Simulation summary

Al5P4Sb(100) surface in I-4, 8.8 Å film; HSE06; average nearest-neighbor distance ⟨dNN⟩: 2.379 Å; extent of the slab's atomic coordinates along the surface normal: 7.354 Å; minimum nearest-neighbour distance: 2.280 Å
Hg2SeTe(100) surface in Pmn2_1, 6.7 Å film; r2SCAN; average nearest-neighbor distance ⟨dNN⟩: 2.682 Å; extent of the slab's atomic coordinates along the surface normal: 5.040 Å; minimum nearest-neighbour distance: 2.621 Å
LaPd2GeSb in P4/nmm, (110) surface, 6.7 Å film; r2SCAN; average nearest-neighbor distance ⟨dNN⟩: 2.665 Å; extent of the slab's atomic coordinates along the surface normal: 4.813 Å; minimum nearest-neighbour distance: 2.418 Å
MnPt2Cu6(100) surface in C2/m, 10.5 Å film; PBEsol (remark: not the ground state); average nearest-neighbor distance ⟨dNN⟩: 2.522 Å; extent of the slab's atomic coordinates along the surface normal: 9.721 Å; minimum nearest-neighbour distance: 2.492 Å
PdAuSn6Sb2, (100) film, about 12 Å thick (on the ordered crystal's own axes), with Pb for the outermost Sn; PBEsol; average nearest-neighbor distance ⟨dNN⟩: 2.817 Å; distance between the outermost atomic planes: 9.296 Å; separation between a replacement atom and the closest atom in the rest of the thin film: 2.913 Å
Zr2BTe(11-20) surface in P6_3/mmc, 9.0 Å film; PBEsol; average nearest-neighbor distance ⟨dNN⟩: 2.462 Å; extent of the slab's atomic coordinates along the surface normal: 7.963 Å; minimum nearest-neighbour distance: 2.299 Å
Zr4Zn3Al(110) surface in P4/mmm, 4.3 Å film; r2SCAN; average nearest-neighbor distance ⟨dNN⟩: 2.783 Å; extent of the slab's atomic coordinates along the surface normal: 2.642 Å; minimum nearest-neighbour distance: 2.647 Å
Mg3Au2Zn4(010) surface in C2/m, 8.5 Å film; r2SCAN; average nearest-neighbor distance ⟨dNN⟩: 2.617 Å; extent of the slab's atomic coordinates along the surface normal: 6.567 Å; minimum nearest-neighbour distance: 2.436 Å
Zr2N2O(110) surface in C2/m, 11.7 Å film; HSE06; average nearest-neighbor distance ⟨dNN⟩: 2.018 Å; extent of the slab's atomic coordinates along the surface normal: 11.15 Å; minimum nearest-neighbour distance: 1.903 Å
Au(11-20) surface in Fm-3m, 10.3 Å film; PBEsol; average nearest-neighbor distance ⟨dNN⟩: 2.809 Å; extent of the slab's atomic coordinates along the surface normal: 8.443 Å; minimum nearest-neighbour distance: 2.797 Å
RaSnF6(11-20) surface in R-3, 3.8 Å film; PBEsol; average nearest-neighbor distance ⟨dNN⟩: 2.068 Å; extent of the slab's atomic coordinates along the surface normal: 2.664 Å; minimum nearest-neighbour distance: 1.977 Å
Hf3MoRu2(110) surface in P4/mmm, 11.4 Å film; r2SCAN; average nearest-neighbor distance ⟨dNN⟩: 2.754 Å; extent of the slab's atomic coordinates along the surface normal: 9.128 Å; minimum nearest-neighbour distance: 2.672 Å
Pd2GeSi(100) surface in P2_1, 14.8 Å film; PBEsol; average nearest-neighbor distance ⟨dNN⟩: 2.464 Å; extent of the slab's atomic coordinates along the surface normal: 13.41 Å; minimum nearest-neighbour distance: 2.388 Å
W2MoGe3Si3(110) surface in I4mm, 4.6 Å film; PBEsol; average nearest-neighbor distance ⟨dNN⟩: 2.542 Å; extent of the slab's atomic coordinates along the surface normal: 3.110 Å; minimum nearest-neighbour distance: 2.463 Å
Zr6CN2(10-10) surface in P-31m, 14.7 Å film; r2SCAN; average nearest-neighbor distance ⟨dNN⟩: 2.218 Å; extent of the slab's atomic coordinates along the surface normal: 13.11 Å; minimum nearest-neighbour distance: 2.086 Å
WMo2Ge6(010) surface in Immm, 4.1 Å film; r2SCAN; average nearest-neighbor distance ⟨dNN⟩: 2.613 Å; extent of the slab's atomic coordinates along the surface normal: 2.586 Å; minimum nearest-neighbour distance: 2.570 Å
CrRu3(001) surface in Pmmn, 9.2 Å film; r2SCAN; average nearest-neighbor distance ⟨dNN⟩: 2.539 Å; extent of the slab's atomic coordinates along the surface normal: 7.523 Å; minimum nearest-neighbour distance: 2.512 Å
CuIn5(100) surface in I4/mcm, 10.4 Å film; r2SCAN; average nearest-neighbor distance ⟨dNN⟩: 2.829 Å; extent of the slab's atomic coordinates along the surface normal: 9.332 Å; minimum nearest-neighbour distance: 2.755 Å
Zr2IrPtSi2(100) surface in Pmn2_1, 7.8 Å film; r2SCAN; average nearest-neighbor distance ⟨dNN⟩: 2.495 Å; extent of the slab's atomic coordinates along the surface normal: 6.304 Å; minimum nearest-neighbour distance: 2.327 Å
ScHf4Rh5(101) surface in P4/mmm, 12.6 Å film; r2SCAN; average nearest-neighbor distance ⟨dNN⟩: 2.686 Å; extent of the slab's atomic coordinates along the surface normal: 12.15 Å; minimum nearest-neighbour distance: 2.585 Å
ZrIrSi(100) surface in Pnma, 13.0 Å film; r2SCAN; average nearest-neighbor distance ⟨dNN⟩: 2.523 Å; extent of the slab's atomic coordinates along the surface normal: 12.80 Å; minimum nearest-neighbour distance: 2.304 Å
Pb3Sn2S3Se2 in I4mm, (110) surface, 11.8 Å film; HSE06; average nearest-neighbor distance ⟨dNN⟩: 2.683 Å; extent of the slab's atomic coordinates along the surface normal: 9.222 Å; minimum nearest-neighbour distance: 2.558 Å
CsNa2Bi in P-3m1, (0001) surface, 11.4 Å film; HSE06; average nearest-neighbor distance ⟨dNN⟩: 3.373 Å; extent of the slab's atomic coordinates along the surface normal: 9.210 Å; minimum nearest-neighbour distance: 3.218 Å
HfPt3S8 in C2/m, isolated sheet, 2 layers; HSE06+D3; average nearest-neighbor distance ⟨dNN⟩: 2.382 Å; distance between the outermost atomic planes: 8.729 Å; average spacing between adjacent layers: 5.779 Å